Computed values

With optB88-vdW, we obtain for MoS₂ [P6₃/mmc, No. 194] (2H polytype, [10-10] uniaxial tension, all other stress components zero) a true stress in tension at 1% strain of 1.91 GPa, a true stress in tension at 2.5% strain of 4.60 GPa, a true stress in tension at 5% strain of 8.60 GPa, a true stress in tension at 7.5% strain of 12.0 GPa, a true stress in tension at 10% strain of 15.0 GPa and a true stress in tension at 12.5% strain of 17.5 GPa. With r2SCAN ΔSCF on r2SCAN+rVV10 geometries, we obtain for a surface O atom (bonded to 3 In; accepting an H bond from N; 0.4 Å below the adsorbate-free surface's top heavy atom) beside reacted Hf(NEtMe)4 (turned into C12H33HfN4 (with H from the slab, on O)) on bixbyite (Ia-3) In₂O₃ with a hydroxylated (111) face carrying bridging OH at an areal density of 3.4 nm⁻² (surface concentration Γ = 0.56 nm⁻²) (remark: its lab check passed, but had no case like this; other products may be lower) a BE(O 1s) relative to E_vac of the surface prior to adsorption (single-line experimental calibration) of 533.46 eV, an O 1s binding energy shift relative to the substrate peak of -0.41 eV, a ΔBE_initial(O 1s) vs. substrate peak of -0.35 eV and a relaxation contribution to the O 1s chemical shift with respect to the substrate peak of -0.06 eV. With r2SCAN ΔSCF on r2SCAN+rVV10 geometries, we obtain for a Si atom (in C3H9Si; bonded to 3 C, and to O of the surface) of reacted SiMe3(OMe) (split into C3H9Si (on O) and CH3O (on Zr)) on clean (-111) face of ZrO₂ in the monoclinic phase (surface concentration Γ = 0.75 nm⁻²) (remark: its lab check passed, but had no case like this; other products may be lower) a BE(Si 2p3/2) relative to E_vac of the surface prior to adsorption (single-line experimental calibration) of 106.01 eV. Calculations on a Zn atom (bonded to 3 O and 1 H; to 4 O without the defect; 1.87 Å from the defect) at an O vacancy with one H 2.8 Å away (charge -1; as H on metal; the missing O was bonded to 2 In, 1 Ga and 1 Zn; the metals nearest to the vacant site are In at 1.5 Å, In at 2.1 Å, Zn at 2.2 Å, Ga at 2.2 Å and Ga at 3.4 Å) in amorphous indium gallium zinc oxide with an atomic ratio of In:Ga:Zn = 3:1:2 with r2SCAN meta-GGA (remark: not checked against measurements; a learned potential made the glass; metals trap two of the electrons, and in HSE06 such forms are almost never as stable as charge +1; without the cell's charged background, about 0.2 eV higher per unit of positive charge; with the core hole its sign may differ) yield an initial-state ΔBE(Zn 1s) vs. the Zn mean in the defect-free film of 1.01 eV and a Zn 1s binding energy shift in the initial-state approximation, relative to the same atom without the defect of 0.59 eV. Calculations on a C atom (in C3H10NSi; bonded to 3 H and Si; one of 3 alike) of reacted SiMe3(NHSiMe3) (split into C3H10NSi (on Hf) and C3H9Si (on O)) on clean (001) face of HfO₂ in the monoclinic phase (surface concentration Γ = 0.95 nm⁻²) with HSE06 ΔSCF on r2SCAN+rVV10 geometries (remark: its lab check passed, but had no case like this; the surface is metastable, as it has a lower form; other products may be lower) yield a BE(C 1s) relative to E_vac of the surface prior to adsorption (single-line experimental calibration) of 289.10 eV. With ωB97M-V/SMD//B3LYP-D4, we obtain for the intermediate in the aqueous cleavage of the Ge-Ge bond of GeH2(GeH3)-GeH3 (a cluster model of germanium) by HF2⁻ (no further explicit waters, etchant at 1 mol/L, direct path with no adduct; at this point: with the bond broken and a new group on the center) a WBI of the Ge–Ge bond to the leaving group of 0.05, an IAO charge on the central Ge atom of 0.71 e, a net atomic charge of the leaving Ge from IAO population analysis of -0.24 e and a Wiberg bond index of the newly formed Ge–F bond of 0.54. Calculations on an O atom (bonded to 2 Ga and 1 Zn; 2.61 Å from the defect) at interstitial H (charge -1; as H on metal; nearest metals Ga at 1.6 Å, Zn at 2.1 Å, Ga at 2.3 Å, Ga at 2.9 Å and Ga at 3.1 Å) in amorphous gallium zinc oxide with an atomic Ga:Zn ratio of 2:1 with r2SCAN meta-GGA (remark: not checked against measurements; a learned potential made the glass; usually not the lowest form at this charge; includes a lasting rearrangement of the glass; without the cell's charged background, about 0.2 eV higher per unit of positive charge; with the core hole its sign may differ) yield an initial-state ΔBE(O 1s) vs. the O mean in the defect-free film of -0.55 eV and an O 1s binding energy shift in the initial-state approximation, relative to the same atom without the defect of 0.07 eV. Calculations on a Zn atom (bonded to 4 O at 1.93 to 1.99 Å) in amorphous indium zinc oxide with an atomic In:Zn ratio of 5:1 (quenched, defect-free, sample ID 3) with r2SCAN with semicore states (remark: such values missed their lab check; a learned potential made the glass) yield a nuclear quadrupole coupling constant C_Q of ⁶⁷Zn of 19.4 MHz. Calculations on the reaction in water of the OH⁻ anion with the silicon nitride model compound SiF₃-NHSiF₃ to break the Si–N bond (associative pathway, 3 additional explicit waters, etchant concentration 1 mol/L) with r2SCAN-D4/SMD//B3LYP-D4 (remark: this method missed its lab check; the change with temperature is unreliable; ωB97M-V's Si-N barriers are far below those from measured etch rates) yield a log10(k_Eyring/s⁻¹) per bond at 80 °C with 1 mol/L etchant of 1.9. Calculations on the oxygen vacancy near the interface between Al₂O₃ and As-terminated In₀.₅Ga₀.₅As(001) (1.3 Å into the amorphous Al2O3 from interface 2, the lower As-terminated (001) face of In0.5Ga0.5As against Al2O3, at a site bonded to 3 Al) with HISS (remark: one site in one model; one charge is only metastable; includes a wider rearrangement of the stack; not converged with the cell's size; a lower structure may be missing; the same calculation in HSE06 missed its lab check) yield a trap energy ET − EV for the +2/+1 transition, with respect to the In₀.₅Ga₀.₅As valence band of 1.34 eV. Calculations on the (Mn_Ga + Hᵢ) complex in wurtzite GaN (global-minimum configuration found for each charge state) with DD-r2SCAN (remark: the pair may not be bound; not checked against measurements) yield a (1+/2+) level relative to the valence band maximum of 0.39 eV, a pressure coefficient of the (+2/+1) charge transition level with respect to the valence band edge of -1 meV/GPa and a d[EC − ε(+2/+1)]/dP of 38 meV/GPa. Calculations on Mo(C₆H₆)₂(ads) → Mo(C₆H₆)(ads) + C₆H₆(ads) on Mo₅Si₃(110) with Si termination with optB88-vdW//rev-vdW-DF2 (remark: this method puts whole depositions too far uphill) yield a ΔrE for separately adsorbed species of -2.07 eV. With DFT (PBEsol), we obtain for an individual Mo adatom on Ru(0001) in the presence of 0.25 ML of coadsorbed I (remark: not checked against measurements; the added element's arrangement is assumed) a minimum activation energy for surface diffusion by hopping of 0.543 eV. Calculations on a vacancy of C next to interstitial H in 4H-SiC [P63mc] (on the quasi-cubic site of C, net spin 0 μB at charge +1 and 1 μB at charge 0) with r2SCAN meta-GGA (remark: from an extrapolated curve; such barriers missed their lab check, and real ones can be far lower) yield a classical activation energy for electron capture at charge +1, from the CC diagram of 0.33 eV. With HSE06 on r2SCAN geometries, we obtain for an In atom (bonded to 6 O; 3.96 Å from the defect) at interstitial H (charge +1; as a hydroxyl; nearest metals Ga at 2.4 Å, In at 2.6 Å, Ga at 2.6 Å, In at 2.9 Å and In at 2.9 Å) in amorphous indium gallium zinc oxide with an atomic ratio of In:Ga:Zn = 3:1:1 (remark: such values missed their lab check, which had only other elements; a learned potential made the glass; the sign means little, as η is near 1) a nuclear quadrupole interaction constant C_Q(¹¹⁵In) of -234 MHz. With RPBE on rescaled r2SCAN geometries, we obtain for O at a vacancy trap on the Ti sublattice of Ti₃SiC₂ [P6₃/mmc, No. 194] (energetically preferred site on the Ti sublattice) (remark: not checked against measurements; the lowest interstitial has a host atom off its site, which may take a high barrier to reach; the lone vacancy reconstructs, with one Si atom moved from its own site to a site of Ti) a log₁₀(N_vac/N_host) for a trapped O fraction of 0.5 at T = 100 °C of -18.0, a log₁₀(N_vac/N_host) for a trapped O fraction of 0.5 at T = 400 °C of -9.9 and a log₁₀(N_vac/N_host) for a trapped O fraction of 0.5 at T = 800 °C of -6.2. Calculations on a single W adatom on the Ta(110) surface alloy with 25 at.% Zn in the outermost layer with transition-state theory on PBEsol with r2SCAN+rVV10's prefactor (remark: not checked against measurements; the added element's arrangement is assumed; the prefactor is assumed, and may be tenfold off) yield a kex per path, adatom ↔ surface atom (T = 25 °C) of 9.1e-05 s⁻¹, a kex per path, adatom ↔ surface atom (T = 100 °C) of 0.20 s⁻¹, a kex per path, adatom ↔ surface atom (T = 250 °C) of 1200 s⁻¹ and a kex per path, adatom ↔ surface atom (T = 400 °C) of 160000 s⁻¹. With rev-vdW-DF2, we obtain for the band of the rock of CH3 bonded to N (mixed with the antisymmetric deformation of CH3 bonded to N; the highest in wavenumber of 3 such; one mode per cell) at the reacting site after the step N-H* + Mo(NtBu)2(NMe2)2 → N-Mo(NtBu)2(NMe2)* + HNMe2 on β-Si₃N₄(0001) (NH₂: 6.0 nm⁻², NH: 6.0 nm⁻²) (1.5 nm² supercell) (remark: such values missed their lab check in r2SCAN+rVV10; the product may have lower forms) a wave number (harmonic) of 1226 cm^-1. With LAK on r2SCAN geometries, we obtain for heavily doped InSb (F-43m) with 1.56% substitution of Sb by Se ([Se] = 2.3×10²⁰ cm⁻³) (neutral dopants in a periodic supercell, lattice constants fixed at the undoped r2SCAN+rVV10 values, without SOC) (remark: not checked against measurements; the band is ill-defined at some k-points) a ratio of doped to pristine band group velocity at the Fermi level, with supercell folding corrected for of 0.99, a fraction of spectral weight remaining in the unfolded band at the Fermi surface (FS) of 95 %, a Se character of the band at the Fermi surface of 1.2 % and a contribution of the replaced host atom to the band at the Fermi surface before doping of 0.8 %. With PBEsol ΔSCF on r2SCAN+rVV10 geometries, we obtain for a surface Zn atom (bonded to 4 O; 1.2 Å below the adsorbate-free surface's top heavy atom) beside intact adsorbed pyridine on hydroxylated wurtzite ZnO(0001) surface with 5.6 OH per nm² in bridge sites (surface concentration Γ = 0.92 nm⁻²) (remark: the slab has an unscreened polarization field; the slab's own field lowers the top's lines by roughly 0.2 eV against the substrate's; its calibration, in a metal, may not carry over; a bond of the surface opens) a BE(Zn 2p3/2) relative to E_vac of the surface prior to adsorption (single-line experimental calibration) of 1024.40 eV. Calculations on gaseous SnCl(NMe2)2 (name: chlorobis(dimethylamido)tin) with binary-encounter-Bethe (BEB) theory on G0W0 levels//ωB97X-D3(BJ) (remark: not checked against measurements) yield an electron energy at the peak of the ionisation cross section of 69 eV. With rev-vdW-DF2//r2SCAN+rVV10, we obtain for the etch step (*F)(*P)(*PF)2InF2 → the surface without it + InF3(g) (InF3 leaving; once the site has reacted with 3 F2) on bare InP(110) (1.47 nm² cell) (remark: not checked against measurements; a lower path may exist; it's only for a move to another site; other bonds change too; the saddle may be that of another motion) a maximum energy climb along the path through desorption, from any state to a later one of 2.16 eV. With rev-vdW-DF2, we obtain for the reaction Ni(CH2CHCH2)(Cp)* → Ni(CH2CHCH)(Cp)* + H* on Ni/Si-terminated NiSi(111) precovered with 1.9 (Cp) per nm² (1.54 nm² surface supercell) (remark: this method missed its lab check on clean surfaces' barriers) an intrinsic activation energy of the surface step, from the adsorbed reactant of 0.84 eV and a transition-state energy relative to the gas-phase reactant of -1.13 eV. Calculations on an O atom (bonded to 3 Ga; 3.87 Å from the defect) at interstitial H (charge -1; as a hydroxyl; nearest metals Zn at 2.5 Å, Ga at 2.5 Å, Zn at 2.5 Å, Ga at 2.6 Å and Ga at 3.0 Å) in amorphous gallium zinc oxide with an atomic Ga:Zn ratio of 1:1 with HSE06 on r2SCAN geometries (remark: such values missed their lab check; a learned potential made the glass; metals trap two of the electrons; includes a lasting rearrangement of the glass) yield a ¹⁷O quadrupolar coupling constant C_Q of 5.07 MHz.